With r2SCAN meta-GGA, we obtain for interstitial O in amorphous InGaZnO4 (charge -2, as an oxide ion, with O bonded to Ga at 1.85 Å, Ga at 1.88 Å, Zn at 1.97 Å) (remark: a learned potential made the glass) a highest harmonic wavenumber of the defect's atoms, with the host held of 638 cm-1 and a Bader charge of that O of -1.32 e.